Simulation summary

Calculations on Sn₂Se₂S (Pm) with HSE06 (remark: doubtful: it includes the strain energy of another functional's geometry) yield a mixing enthalpy with respect to R3̄m Sn₂Se₃ and R3̄m Sn₂S₃ of 3.731 meV atom⁻¹.